Computed values

| Compound | Space group | Functional | ρ × λ parallel to the c axis [10⁻¹⁶ Ω m²] |
|---|---|---|---|
| SrRuSn3 | I4mm | r2SCAN | 16.63 |